Relaxed structures from a DFT study of the reaction O3* → O2* + O* on Ru(0001) precovered with 2.9 C2H5 per nm²

They can include metastable forms and reference structures, such as a clean host or a free molecule. Learned potentials proposed many of the starting structures, and made any amorphous part.

A slab (C6H15Ru64), relaxed in rev-vdW-DF2 with the first 32 atoms held:
85
Lattice="10.8425 0 0 -5.4212 9.3898 0 0 0 22.5" pbc="T T F"
Ru 0 1.565 6
Ru 2.711 1.565 6
Ru 5.421 1.565 6
Ru 8.132 1.565 6
Ru -1.355 3.912 6
Ru 1.355 3.912 6
Ru 4.066 3.912 6
Ru 6.777 3.912 6
Ru -2.711 6.26 6
Ru 0 6.26 6
Ru 2.711 6.26 6
Ru 5.421 6.26 6
Ru -4.066 8.607 6
Ru -1.355 8.607 6
Ru 1.355 8.607 6
Ru 4.066 8.607 6
Ru 1.355 0.783 8.138
Ru 4.066 0.783 8.138
Ru 6.777 0.783 8.138
Ru 9.487 0.783 8.138
Ru 0 3.13 8.138
Ru 2.711 3.13 8.138
Ru 5.421 3.13 8.138
Ru 8.132 3.13 8.138
Ru -1.355 5.477 8.138
Ru 1.355 5.477 8.138
Ru 4.066 5.477 8.138
Ru 6.777 5.477 8.138
Ru -2.711 7.825 8.138
Ru 0 7.825 8.138
Ru 2.711 7.825 8.138
Ru 5.421 7.825 8.138
Ru 0.01 1.565 10.254
Ru 2.713 1.557 10.264
Ru 5.426 1.579 10.272
Ru 8.138 1.566 10.264
Ru -1.333 3.903 10.268
Ru 1.346 3.902 10.276
Ru 4.09 3.903 10.269
Ru 6.78 3.913 10.255
Ru -2.712 6.264 10.273
Ru 0.013 6.259 10.269
Ru 2.716 6.259 10.256
Ru 5.433 6.255 10.269
Ru -4.059 8.607 10.277
Ru -1.354 8.602 10.272
Ru 1.369 8.595 10.269
Ru 4.062 8.601 10.266
Ru 4.052 0.739 12.31
Ru 6.77 0.75 12.346
Ru 1.346 0.778 12.323
Ru 9.535 0.796 12.305
Ru 8.105 3.132 12.325
Ru 1.382 5.506 12.303
Ru 4.07 5.526 12.324
Ru 6.765 5.497 12.321
Ru -2.735 7.837 12.333
Ru -0.028 7.819 12.322
Ru 5.433 7.835 12.322
Ru 2.733 3.139 12.352
Ru -0.047 3.18 12.399
Ru 5.347 3.153 12.398
Ru -1.357 5.459 12.357
Ru 2.686 7.888 12.399
H 7.063 0.556 14.242
H 3.049 3.003 14.243
C 4.203 3.182 14.244
C -0.728 4.122 14.242
C 2.151 8.897 14.25
H -1.085 5.227 14.269
H 8.104 3.159 14.453
H 4.084 5.366 14.605
H 0.285 7.832 14.739
H 3.113 9.146 14.735
H 4.528 2.27 14.777
H 0.211 4.211 14.817
C -1.772 3.315 15.012
C 4.426 4.427 15.105
C 1.285 8.039 15.177
H 9.45 2.316 15.269
H 5.493 4.569 15.332
H 1.76 7.065 15.369
H -2.092 3.829 15.939
H 3.864 4.376 16.057
H 1.106 8.54 16.147
